Task: estimate the r²SCAN result for Cl substituting for Se in Al4C2SSe [I-4] (1 in 8).
Answer: lattice constant a 5.097 angstrom, c-axis lattice parameter 9.723 angstrom, mean distance between the dopant and its 4 nearest neighbours 2.571 angstrom and lattice volume change on a per-atom basis -0.248 %

Q: What does r²SCAN give for Br6MoRb [R-3m, No. 166]?
A: The lattice constant a is 10.10 angstrom, the c-axis lattice parameter is 9.054 angstrom, the crystal density is 4.112 g/cm3, the mean NN distance is 2.650 angstrom and the average bond length from Mo to its 6 closest atoms is 2.501 angstrom.

Q: What does r²SCAN give for a Mn-for-Cr substitution (Mn_{Cr}) in CrMoNb6 [I4/mmm, No. 139] (1 in 4)?
A: The lattice constant a is 4.537 angstrom, the c-axis lattice parameter is 13.07 angstrom, the mean distance between the dopant and its 8 nearest neighbours is 2.740 angstrom and the lattice volume change on a per-atom basis is -0.187 %.

Q: What does r2SCAN+rVV10 give for CoO8Re2 [P-3m1, No. 164]?
A: The lattice constant a is 5.681 angstrom, the c-axis lattice parameter is 5.888 angstrom, the crystal density is 5.644 g/cm3, the mean NN distance is 1.761 angstrom and the average spacing between neighboring layers is 5.888 angstrom.
In the lab, it shows a = 5.729, c = 6.12 Å (trigonal). In the lab, CoO8Re2 (phase not stated) shows a density of 5.33 g/cm³.

Task: estimate the r2SCAN+D3(BJ) result for C substituting for Ga in β-GaS [P63/mmc] (25% C).
Answer: lattice constant a 3.559 angstrom, c-axis lattice parameter 14.64 angstrom, mean distance between the dopant and its 4 nearest neighbours 2.197 angstrom and lattice volume change on a per-atom basis -6.298 %

Q: What does r²SCAN give for Ta substituting for Nb in TiNbAl2 [P4/mmm] (1 in 8)?
A: The lattice constant a is 3.989 angstrom, the c-axis lattice parameter is 4.090 angstrom, the mean distance between the dopant and its 12 nearest neighbours is 2.838 angstrom and the lattice volume change on a per-atom basis is -0.057 %.

Task: estimate the HSE06+D3 result for Te substituting for Se (site 1 of 3) in Si2SSe3 [Cm] (1 in 24).
Answer: lattice constant a 11.93 angstrom, b lattice parameter 5.778 angstrom, c-axis lattice parameter 5.795 angstrom, mean distance between the dopant and its 2 nearest neighbours 2.485 angstrom and lattice volume change on a per-atom basis 1.023 %

Task: estimate the r²SCAN result for Ge3MoSi3W2 [Fmm2, No. 42].
Answer: lattice constant a 4.616 angstrom, b lattice parameter 4.618 angstrom and c-axis lattice parameter 24.02 angstrom

Task: estimate the r²SCAN result for a Ce-for-La substitution (Ce_{La}) in CaCu3La2 [P4/mmm, No. 123] (1 in 8).
Answer: lattice constant a 3.568 angstrom, c-axis lattice parameter 10.97 angstrom, mean distance between the dopant and its 8 nearest neighbours 2.939 angstrom and lattice volume change on a per-atom basis -1.371 %

Q: What does r²SCAN give for a P-for-Ge substitution (P_{Ge}) in stannite-type Cu2GeTe4Zn (1 in 4)?
A: The lattice constant a is 6.038 angstrom, the c-axis lattice parameter is 11.92 angstrom, the mean distance between the dopant and its 4 nearest neighbours is 2.634 angstrom and the lattice volume change on a per-atom basis is -0.174 %.

Task: estimate the HSE result for CdS4Zn3 [Cm, No. 8].
Answer: lattice constant a 14.50 angstrom, b lattice parameter 3.906 angstrom and c-axis lattice parameter 6.793 angstrom

Q: What does r²SCAN give for Mn substituting for Ir (site 2 of 2) in Ru3Ir2 [P-6m2] (8.33% Mn)?
A: The lattice constant a is 2.711 angstrom, the c-axis lattice parameter is 21.47 angstrom, the mean distance between the dopant and its 12 nearest neighbours is 2.660 angstrom and the lattice volume change on a per-atom basis is -0.843 %.